DFT results

ScIn2AlN4 in P-42m / GGA-PBE / static relative permittivity 12.0
Ru2Cl3Br3 in Amm2, uniaxial strain ∥ [100]: +3%, transverse dimensions constant / rev-vdW-DF2 / N(E) within ~0.2 eV of EF 0.803 states/eV per atom / strain energy 6.026 meV atom⁻¹ / uniaxial tensile stress (negative in compression) 2.685 GPa
Mo3Se5S, atomically thin sheet / LDA / calculated band gap Eg 1.49 eV
Ca4SiIBr3 in P-43m / GGA-PBE / calculated minimum vertical band gap 0.564 eV
GaInN2 in P3m1, uniaxial strain ∥ [1-100]: +1.5%, transverse dimensions constant / GGA-PBEsol (remark: doubtful: the gap is so narrow that the bands may be inverted) / CBM effective mass 0.05 m_0
AlInAsSb in R3m, lattice parameters set to GaAlAsSb values / GGA-PBE (remark: without LO-TO splitting) / highest phonon wavenumber at q = 0 (without LO–TO splitting) 374 cm⁻¹
AlGa2N3 in Cc / GGA-PBEsol / enthalpy of formation -0.91 eV atom⁻¹
In2Zr4BO in P-3m1, 6 GPa / GGA-PBEsol / volumetric strain -4.557 %
BiAgO2 in R-3m / SevenNet-0 (machine-learned potential) / enthalpy of formation -0.68 eV atom⁻¹
AlScBi2O6 in P4/mmm, 16 GPa / TPSS / average volume per atom 11.1 Å³ per atom
Cu4AgRh in Cm / PET-OMat-S (machine-learned potential) / GH 38.48 GPa / VRH Young's modulus 106.0 GPa / isotropic Poisson ratio (VRH) 0.378 / longitudinal sound velocity vl (polycrystalline) 4.497 km s⁻¹ / shear sound speed (polycrystalline) 1.992 km s⁻¹ / θD from the mean sound velocity 282.7 K
SiGe in P-3m1 / Tersoff (force field) / lowest zone-centre optic mode frequency (negative when imaginary) 84.63 cm⁻¹
antiperovskite Yb3SnO in Pm-3m / GGA-PBEsol / N(E) within ~0.2 eV of EF 0.693 states/eV per atom
MoTiS3Se in P3m1, (0001) biaxial strain, ε = -0.75% / rev-vdW-DF2 / (0001) out-of-plane strain 0.322 %
PbCaTe2 in P4/mmm, (001) biaxial strain, ε = +1.6% / optB88-vdW / CBM effective mass 0.15 m_0
Ba2SbI in P4/mmm, +2.4% biaxial strain in the (001) plane, other dimensions held / GGA-PBE / strain energy 8.697 meV atom⁻¹ / mean in-plane normal stress in the tension-positive convention 1.224 GPa